Calculated properties

| formula | case | method | remark | result |
|---|---|---|---|---|
| amorphous Ga2O3 | O atom (bonded to 3 Ga at 1.84 to 2.14 Å), defect-free, quenched sample 8 | LAK on r²SCAN geometries | such values missed their lab check; a learned potential made the glass | quadrupole coupling C_Q of ¹⁷O 4.47 MHz |
| amorphous InGaO_x (In/Ga = 3/1) | O atom (bonded to 4 In; 3.34 Å from the defect) at an O vacancy (charge +2; the missing O was bonded to 3 In and 1 Ga; nearest metals In at 2.1 Å, Ga at 2.4 Å, In at 2.5 Å, In at 2.7 Å and Ga at 3.3 Å) | DFT-r2SCAN | such values missed their lab check; a learned potential made the glass | quadrupole coupling C_Q of ¹⁷O -2.34 MHz; field-gradient asymmetry η 0.27 |
| amorphous InGaZnO_x (In/Ga/Zn molar ratio 1/4/1) | O atom (bonded to 2 Ga and 1 Zn; to 2 Ga and 2 Zn without the defect; 2.62 Å from the defect) at an O vacancy holding one H (charge -1; as H on metal; the missing O was bonded to 1 In, 1 Ga and 2 Zn; nearest metals Zn at 1.9 Å, Zn at 2.0 Å, Ga at 2.2 Å, In at 2.2 Å and Ga at 3.4 Å) | LAK on r²SCAN geometries | such values missed their lab check; a learned potential made the glass; metals trap two of the electrons, and in HSE06 such forms are almost never as stable as charge +1; includes a lasting rearrangement of the glass | quadrupole coupling C_Q of ¹⁷O 4.80 MHz |
| amorphous InGaZnO_x (In/Ga/Zn molar ratio 3/2/1) | O atom (bonded to 1 In and 2 Ga; to 2 In and 2 Ga without the defect; 2.29 Å from the defect) at an O vacancy holding two H (charge 0; as two H on metals; the missing O was bonded to 2 In and 2 Ga; nearest metals Ga at 1.6 Å, Ga at 1.9 Å, In at 2.9 Å, In at 3.4 Å and In at 3.5 Å) | LAK on r²SCAN geometries | such values missed their lab check; a learned potential made the glass; includes a lasting rearrangement of the glass | quadrupole coupling C_Q of ¹⁷O 5.03 MHz |
| amorphous InZnO_x (In/Zn = 1/1) | O atom (bonded to 2 In and 2 Zn; 3.31 Å from the defect) at an O vacancy (charge +2; the missing O was bonded to 4 In; nearest metals In at 2.6 Å, In at 2.7 Å, In at 2.7 Å, In at 2.8 Å and Zn at 3.4 Å) | HSE06 on r²SCAN geometries | such values missed their lab check; a learned potential made the glass; includes a lasting rearrangement of the glass | quadrupole coupling C_Q of ¹⁷O 1.01 MHz |
| amorphous InGaZnO_x (In/Ga/Zn molar ratio 1/2/1) | O atom (bonded to 2 Ga and 1 Zn; 3.32 Å from the defect) at interstitial H (charge -1; as H on metal; nearest metals Ga at 1.6 Å, Ga at 2.7 Å, Ga at 2.9 Å, Zn at 3.2 Å and Zn at 3.4 Å) | LAK on r²SCAN geometries | such values missed their lab check; a learned potential made the glass; usually not the lowest form at this charge | quadrupole coupling C_Q of ¹⁷O 4.86 MHz |
| amorphous InGaO_x (In/Ga = 1/5) | O atom (bonded to 3 Ga at 1.83 to 1.90 Å), defect-free, quenched sample 7 | r²SCAN with semicore states | such values missed their lab check; a learned potential made the glass | quadrupole coupling C_Q of ¹⁷O 5.23 MHz |
| amorphous In-Ga-Zn oxide (In:Ga:Zn = 2:3:1) | O atom (bonded to 2 In and 1 Ga; 3.89 Å from the defect) at an O vacancy (charge +2; the missing O was bonded to 4 In; nearest metals In at 2.0 Å, In at 2.3 Å, In at 2.3 Å, In at 2.4 Å and Ga at 3.8 Å) | LAK on r²SCAN geometries | such values missed their lab check; a learned potential made the glass; includes a lasting rearrangement of the glass | quadrupole coupling C_Q of ¹⁷O 4.65 MHz |
| amorphous InGaZnO_x (In/Ga/Zn molar ratio 5/1/3) | O atom (bonded to 2 In and 2 Ga; to 1 In and 2 Ga without the defect; 3.77 Å from the defect) at an O vacancy holding two H (charge 0; as two H on metals; the missing O was bonded to 2 In and 2 Zn; nearest metals In at 2.1 Å, Zn at 2.3 Å, In at 2.4 Å, Zn at 2.6 Å and Zn at 3.7 Å) | DFT-r2SCAN | such values missed their lab check; a learned potential made the glass | quadrupole coupling C_Q of ¹⁷O 4.14 MHz; field-gradient asymmetry η 0.85 |
| amorphous InGaZnO_x (In/Ga/Zn molar ratio 3/1/2) | O atom (bonded to 3 In and 1 Zn; 3.78 Å from the defect) at an O vacancy (charge 0; the missing O was bonded to 3 In and 1 Ga; nearest metals In at 1.9 Å, In at 2.1 Å, In at 2.3 Å, Ga at 2.9 Å and Zn at 3.3 Å) | HSE06 on r²SCAN geometries | such values missed their lab check; a learned potential made the glass | quadrupole coupling C_Q of ¹⁷O 3.53 MHz |
| amorphous InGaZnO_x (In/Ga/Zn molar ratio 10/1/1) | O atom (bonded to 2 In and 1 Ga at 1.80 to 2.10 Å), defect-free, quenched sample 6 | LAK on r²SCAN geometries | such values missed their lab check; a learned potential made the glass | quadrupole coupling C_Q of ¹⁷O 4.84 MHz |
| amorphous In-Ga oxide (In:Ga = 1:1) | O atom (bonded to 3 In and 1 Ga; 2.42 Å from the defect) at interstitial H (charge -1; as H on metal; nearest metals Ga at 1.6 Å, In at 2.0 Å, Ga at 2.7 Å, In at 2.7 Å and Ga at 3.3 Å) | LAK on r²SCAN geometries | such values missed their lab check; a learned potential made the glass; usually not the lowest form at this charge | quadrupole coupling C_Q of ¹⁷O 1.28 MHz |
| amorphous GaZnO_x (Ga/Zn = 2/1) | O atom (bonded to 1 Ga and 2 Zn at 1.80 to 1.97 Å), defect-free, quenched sample 3 | LAK on r²SCAN geometries | such values missed their lab check; a learned potential made the glass | quadrupole coupling C_Q of ¹⁷O 5.30 MHz |
| amorphous InGaZnO_x (In/Ga/Zn molar ratio 3/1/1) | O atom (bonded to 3 In; 3.69 Å from the defect) at an O vacancy (charge 0; the missing O was bonded to 2 In and 2 Zn; nearest metals Zn at 1.5 Å, In at 1.9 Å, In at 2.3 Å, Zn at 2.3 Å and Zn at 3.5 Å) | HSE06 on r²SCAN geometries | such values missed their lab check; a learned potential made the glass; it may ionize in a larger cell | quadrupole coupling C_Q of ¹⁷O 5.48 MHz |
| InGaZnO4 quenched into the amorphous state at 270 K ps⁻¹ | O atom (bonded to 2 In and 1 Zn; 3.93 Å from the defect) at interstitial H (charge +1; as a hydroxyl; nearest metals Zn at 2.3 Å, Zn at 2.6 Å, In at 2.7 Å, Ga at 2.7 Å and Zn at 2.7 Å) | LAK on r²SCAN geometries | such values missed their lab check; a learned potential made the glass | quadrupole coupling C_Q of ¹⁷O 2.29 MHz |
| amorphous Ga-Zn oxide (Ga:Zn = 1:5) | O atom (bonded to 1 Ga and 2 Zn; 3.92 Å from the defect) at interstitial H (charge -1; as H on metal; nearest metals Zn at 1.5 Å, Zn at 2.0 Å, Zn at 2.7 Å, Zn at 2.8 Å and Zn at 3.0 Å) | DFT-r2SCAN | such values missed their lab check; a learned potential made the glass; usually not the lowest form at this charge | quadrupole coupling C_Q of ¹⁷O 4.07 MHz; field-gradient asymmetry η 0.30 |
| amorphous InGaO_x (In/Ga = 1/2) | O atom (bonded to 1 In and 2 Ga; 2.32 Å from the defect) at interstitial H (charge -1; as a hydroxyl; nearest metals Ga at 2.5 Å, Ga at 2.6 Å, In at 2.9 Å, In at 3.1 Å and Ga at 3.3 Å) | HSE06 on r²SCAN geometries | such values missed their lab check; a learned potential made the glass; it may ionize in a larger cell; metals trap two of the electrons, and in HSE06 such forms are almost never as stable as charge +1 | quadrupole coupling C_Q of ¹⁷O 6.55 MHz |
| amorphous In-Ga-Zn oxide (In:Ga:Zn = 1:1:2) | O atom (bonded to 1 In and 2 Ga; 2.95 Å from the defect) at two interstitial H from a split H2 (charge 0; as one H on metal and a hydroxyl; the metals nearest to either H are Zn at 1.6 Å, Zn at 2.5 Å, In at 2.6 Å, In at 2.6 Å and In at 2.8 Å) | LAK on r²SCAN geometries | such values missed their lab check; a learned potential made the glass | quadrupole coupling C_Q of ¹⁷O 4.19 MHz |
| amorphous GaZnO_x (Ga/Zn = 5/1) | O atom (bonded to 2 Ga and 1 Zn at 1.81 to 1.95 Å), defect-free, quenched sample 7 | r²SCAN with semicore states | such values missed their lab check; a learned potential made the glass | quadrupole coupling C_Q of ¹⁷O 6.34 MHz |
| amorphous InZnO_x (In/Zn = 5/1) | O atom (bonded to 2 In and 2 Zn; 2.77 Å from the defect) at an O vacancy with one H 2.3 Å away (charge -1; as H on metal; the missing O was bonded to 1 In and 2 Zn; the metals nearest to the vacant site are Zn at 1.5 Å, Zn at 1.6 Å, In at 1.8 Å, In at 3.0 Å and In at 3.7 Å) | HSE06 on r²SCAN geometries | such values missed their lab check; a learned potential made the glass; it may ionize in a larger cell; metals trap two of the electrons, and in HSE06 such forms are almost never as stable as charge +1; the sign means little, as η is near 1 | quadrupole coupling C_Q of ¹⁷O -2.81 MHz |
| amorphous InZnO_x (In/Zn = 2/1) | O atom (bonded to 2 In and 2 Zn; to 2 In and 3 Zn without the defect; 3.76 Å from the defect) at interstitial H (charge -1; as H on metal; nearest metals In at 1.8 Å, In at 2.0 Å, Zn at 2.9 Å, Zn at 3.1 Å and In at 3.4 Å) | LAK on r²SCAN geometries | such values missed their lab check; a learned potential made the glass; usually not the lowest form at this charge | quadrupole coupling C_Q of ¹⁷O 1.47 MHz |
| amorphous In-Ga-Zn oxide (In:Ga:Zn = 2:1:2) | O atom (bonded to 1 In and 3 Zn; 3.34 Å from the defect) at an O vacancy holding one H (charge -1; as H on metal; the missing O was bonded to 1 Ga and 3 Zn; nearest metals Zn at 1.7 Å, Ga at 2.1 Å, Zn at 2.5 Å, Zn at 2.8 Å and In at 2.8 Å) | DFT-r2SCAN | such values missed their lab check; a learned potential made the glass; it may ionize in a larger cell; metals trap two of the electrons, and in HSE06 such forms are almost never as stable as charge +1 | quadrupole coupling C_Q of ¹⁷O -2.64 MHz; field-gradient asymmetry η 0.55 |
| amorphous GaZnO_x (Ga/Zn = 1/1) | O atom (bonded to 2 Ga and 2 Zn; 2.65 Å from the defect) at interstitial H (charge +1; as a hydroxyl; nearest metals Ga at 2.4 Å, Zn at 2.6 Å, Zn at 2.6 Å, Ga at 2.6 Å and Zn at 2.7 Å) | HSE06 on r²SCAN geometries | such values missed their lab check; a learned potential made the glass; the sign means little, as η is near 1 | quadrupole coupling C_Q of ¹⁷O -3.35 MHz |
| amorphous In-Ga-Zn oxide (In:Ga:Zn = 2:1:1) | O atom (bonded to 1 In, 2 Ga and 1 Zn; 3.10 Å from the defect) at an O vacancy with one H 2.1 Å away (charge -1; as H on metal; the missing O was bonded to 2 Ga and 1 Zn; the metals nearest to the vacant site are Ga at 1.6 Å, Zn at 1.9 Å, Ga at 1.9 Å, Ga at 2.7 Å and Zn at 3.4 Å) | HSE06 on r²SCAN geometries | such values missed their lab check; a learned potential made the glass; it may ionize in a larger cell; metals trap two of the electrons, and in HSE06 such forms are almost never as stable as charge +1 | quadrupole coupling C_Q of ¹⁷O -1.76 MHz |
| amorphous InGaZnO_x (In/Ga/Zn molar ratio 2/1/3) | O atom (bonded to 2 In and 2 Zn at 1.91 to 2.19 Å), defect-free, quenched sample 5 | LAK on r²SCAN geometries | such values missed their lab check; a learned potential made the glass | quadrupole coupling C_Q of ¹⁷O -2.77 MHz |
| amorphous In-Ga-Zn oxide (In:Ga:Zn = 1:3:6) | O atom (bonded to 1 Ga and 2 Zn; 2.77 Å from the defect) at an O vacancy (charge +2; the missing O was bonded to 1 Ga and 2 Zn; nearest metals Zn at 2.3 Å, Zn at 2.4 Å, Ga at 2.5 Å, Zn at 2.9 Å and Ga at 3.0 Å) | DFT-r2SCAN | such values missed their lab check; a learned potential made the glass | quadrupole coupling C_Q of ¹⁷O 5.10 MHz; field-gradient asymmetry η 0.50 |
| amorphous InGaZnO_x (In/Ga/Zn molar ratio 1/1/4) | O atom (neighbours Ga at 1.84 Å (which has 4 O), Ga at 1.92 Å (3 O), Zn at 1.98 Å (5 O); 2.86 Å from the defect) at an O vacancy holding one H (charge -1; as H on metal; the missing O was bonded to 1 Ga and 2 Zn; nearest metals Ga at 1.6 Å, Zn at 1.7 Å, Zn at 2.3 Å, Zn at 3.1 Å and Zn at 3.2 Å) | LAK on r²SCAN geometries | such values missed their lab check; a learned potential made the glass; metals trap two of the electrons, and in HSE06 such forms are almost never as stable as charge +1 | quadrupole coupling C_Q of ¹⁷O 4.41 MHz; field-gradient asymmetry η 0.80 |
| amorphous InZnO_x (In/Zn = 1/3) | O atom (bonded to 1 In and 3 Zn; 3.17 Å from the defect) at an O vacancy (charge +2; the missing O was bonded to 2 In and 2 Zn; nearest metals In at 2.4 Å, In at 2.5 Å, Zn at 2.5 Å, Zn at 2.9 Å and Zn at 2.9 Å) | DFT-r2SCAN | such values missed their lab check; a learned potential made the glass | quadrupole coupling C_Q of ¹⁷O 2.67 MHz; field-gradient asymmetry η 0.36 |
| amorphous InGaO_x (In/Ga = 2/1) | O atom (bonded to 1 In and 2 Ga; to 2 In and 1 Ga without the defect; 3.95 Å from the defect) at an O vacancy (charge 0; the missing O was bonded to 4 In; nearest metals In at 1.7 Å, In at 1.9 Å, In at 2.3 Å, In at 2.4 Å and Ga at 3.5 Å) | HSE06 on r²SCAN geometries | such values missed their lab check; a learned potential made the glass; it may ionize in a larger cell; the sign means little, as η is near 1 | quadrupole coupling C_Q of ¹⁷O 4.58 MHz |
| amorphous GaZnO_x (Ga/Zn = 1/2) | O atom (bonded to 2 Ga and 1 Zn; 3.16 Å from the defect) at an O vacancy holding one H (charge +1; as H on metal; the missing O was bonded to 1 Ga and 3 Zn; nearest metals Ga at 1.8 Å, Zn at 2.0 Å, Zn at 2.3 Å, Zn at 3.1 Å and Ga at 3.4 Å) | HSE06 on r²SCAN geometries | such values missed their lab check; a learned potential made the glass; includes a lasting rearrangement of the glass | quadrupole coupling C_Q of ¹⁷O 5.60 MHz |
| amorphous InZnO_x (In/Zn = 1/2) | O atom (bonded to 1 In and 3 Zn; 3.58 Å from the defect) at an O vacancy holding one H (charge +1; as H on metal; the missing O was bonded to 1 In and 3 Zn; nearest metals Zn at 1.9 Å, Zn at 2.0 Å, In at 2.3 Å, Zn at 2.6 Å and Zn at 3.4 Å) | DFT-r2SCAN | such values missed their lab check; a learned potential made the glass | quadrupole coupling C_Q of ¹⁷O -2.85 MHz; field-gradient asymmetry η 0.62 |